Simulation summary

| Formula | Space group | Theory | Remark | Heat of formation [eV per atom] | lab value |
|---|---|---|---|---|---|
| OsPdAs | F-43m | PBEsol | - | 0.1 | - |
| Li3BaSr2P3 | R32 | PBEsol | - | -0.9 | - |
| Pb4SnTe5 | I4/mmm | r2SCAN | - | -0.5 | - |
| Cu2ZnGeSe4 | I-4 | PBEsol | - | -0.3 | - |
| Ag2SiSTe2 | Cmc2_1 | SCAN+rVV10 | doubtful: it includes the strain energy of another functional's geometry | -0.1 | - |
| NaIF2 | P63/mmc | HSE06 | - | -1.8 | - |
| NaLa2CsTe4 | P2/m | MACE-MPA-0 (machine-learned potential) | - | -1.4 | - |
| Be2SeTe | I-42d | PBEsol | - | -0.6 | - |
| TiSi2C3 | P63mc | LDA | doubtful: it includes the strain energy of another functional's geometry | -0.1 | - |
| Pb2IrRhN2 | Pmmm | PET-OMat-S (machine-learned potential) | - | 0.4 | - |
| Ti2Ta2Ru | I4/mmm | PET-OMat-S (machine-learned potential) | - | -0.3 | - |
| ZnY2O4 | Fd-3m | MACE-MPA-0 (machine-learned potential) | - | -2.9 | - |
| silica | Pna2_1 | LDA | - | -3.1 | SiO2 (amorphous, vitreous): formation enthalpy = -903.49 kJ/mol (298 K) |
| aluminum antimonate | Cmmm | RPA@r2SCAN | - | -2.4 | - |
| KLi2As | R3m | PET-OMat-S (machine-learned potential) | - | -0.6 | - |
| Ag3CuCl4 | I-42m | MACE-MPA-0 (machine-learned potential) | - | -0.5 | - |